First-principles data

When orthorhombic Co5Ni3Fe2 [Amm2, no. 38] (cell parameters taken from Co5Ni3Pt2) is calculated with HSE06 hybrid DFT, the density of states N(E) averaged over approximately EF ± 0.2 eV is 0.284 states/eV per atom, the spin polarisation of the electronic states near the Fermi level is -18.90 % and the largest single-site spin moment (m_max) is 3.312 μB.
We ran HLE17 on orthorhombic Sc2Zn5In [Amm2, no. 38] and found that its density of states N(E) averaged over approximately EF ± 0.2 eV is 0.522 states/eV per atom.
We ran LDA (VWN) on trigonal Rh2In2Sn [P-3m1, no. 164] and found that its density of states N(E) averaged over approximately EF ± 0.2 eV is 0.457 states/eV per atom.
When cubic ZrPdAuIn [F-43m, no. 216] (+2% equibiaxial strain in (111), other strain components zero) is calculated with r2SCAN meta-GGA, the density of states N(E) averaged over approximately EF ± 0.2 eV is 0.439 states/eV per atom, the mean Fermi speed is 6.002 10⁵ m/s, the E_strain is 14.52 meV/atom and the average of the two in-plane principal stresses (tension taken as positive) is 5.925 GPa.
When TaSnSe4 [P-3m1] is calculated with r2SCAN meta-GGA, the density of states N(E) averaged over approximately EF ± 0.2 eV is 0.354 states/eV per atom.
When fcc Rh is calculated with WC, the density of states N(E) averaged over approximately EF ± 0.2 eV is 1.269 states/eV per atom and the mean Fermi speed is 6.227 10⁵ m/s.
We ran r2SCAN-L on orthorhombic Ca4RhAl3 [Pmm2, no. 25] (cell parameters taken from Ca4RhGa3) and found that its density of states N(E) averaged over approximately EF ± 0.2 eV is 0.604 states/eV per atom.
When monoclinic RbRuS2 [C2/c, no. 15] (P = 6 GPa) is calculated with HSE06 hybrid DFT (remark: doubtful: the average over energy may be far from the value at the Fermi level itself, and can even change the other way), the density of states N(E) averaged over approximately EF ± 0.2 eV is 0.269 states/eV per atom.
When rhombohedral Ti3Mo2C2N3 [R3m, no. 160] (P = 5 GPa) is calculated with AM05, the density of states N(E) averaged over approximately EF ± 0.2 eV is 0.484 states/eV per atom.
We ran r2SCAN+rVV10 on TiMo2Ni [R-3m] and found that its density of states N(E) averaged over approximately EF ± 0.2 eV is 1.232 states/eV per atom and its mean Fermi speed is 2.694 10⁵ m/s.
We ran WC on hexagonal GeSe [P63/mmc, no. 194] and found that its density of states N(E) averaged over approximately EF ± 0.2 eV is 0.153 states/eV per atom and its mean Fermi speed is 6.181 10⁵ m/s.
When tetragonal Pt3Ni5 [P4/mmm, no. 123] is calculated with AM05, the density of states N(E) averaged over approximately EF ± 0.2 eV is 1.641 states/eV per atom, the spin polarisation of the electronic states near the Fermi level is -61.65 % and the largest single-site spin moment (m_max) is 0.680 μB.
We ran HSE06 hybrid DFT on trigonal MoNi3Si5 [P3m1, no. 156] and found that its density of states N(E) averaged over approximately EF ± 0.2 eV is 0.240 states/eV per atom.
We ran MS-PBEl on tetragonal Sc2FeAl4Ga2 [I4/mmm, no. 139] (cell parameters taken from Sc2FeAl4Si2) and found that its density of states N(E) averaged over approximately EF ± 0.2 eV is 0.492 states/eV per atom.
We ran r2SCAN meta-GGA on rhombohedral MgCo4Ga3 [R-3m, no. 166] and found that its density of states N(E) averaged over approximately EF ± 0.2 eV is 0.292 states/eV per atom.
When η-AuSn4 [Ccce, no. 68] (under uniaxial strain of +2% in the [010] direction) is calculated with mBEEF, the density of states N(E) averaged over approximately EF ± 0.2 eV is 0.425 states/eV per atom.